formula  symmetry  system  functional  remark  result
SiMe3Cl adsorbed on bare anatase TiO2(001)  -  coverage 0.78 per nm², intact  rev-vdW-DF2//r²SCAN+rVV10  not checked against measurements; the real surface's reconstruction is left out; the surface is metastable, as it has a lower form; at best metastable, as a reacted form is lower in r2SCAN+rVV10  adsorption energy (negative if bound) -0.58 eV
Sr-doped antipolar orthorhombic Pbca Hf0.5Zr0.5O2 with 3.12% Sr on the cation sites and 1.56% charge-compensating O vacancies on the O sites  -  clamped to the polar phase's (111) plane at -3% biaxial strain, in its own lowest orientation, one quasi-random Zr16Hf15SrO63 cell  r²SCAN+rVV10  -  mean Bader charge of Sr 1.59 e; mean Bader charge of Hf 2.72 e; mean Bader charge of Zr 2.68 e; mean Bader charge of O -1.35 e
clean wurtzite ZnO(10-10) slab  -  ordered monolayer of the alcohol C8H18O (R-OH → RO* + H*, R = octyl, H* on a surface anion), 4.47 molecules per nm², 3 per cell  BEEF-vdW on rev-vdW-DF2 geometries  this kind of calculation missed its lab check; such changes were mostly too negative; protons moved, so the layer isn't quite the equation's product  change in work function on coating (the step in the vacuum level, with no band bending) -0.91 eV
ordered Hf0.5Zr0.5O2  Pc  hafnium-site tungsten paired with a zirconium vacancy, polar orthorhombic phase, Hf and Zr in alternate (001) planes, charge -3, spin 1/2, about C1 symmetry, nucleus: Zr with 7 O at 2.03 to 2.26 Å, 3.75 Å from the atom with the most spin  DD-PBE0 on HSE06 geometries  hardly checked against measurements for such a metal; the isotropic part lacks core polarization  axial ⁹¹Zr hyperfine coupling b (A∥ = a + 2b) -0.89 MHz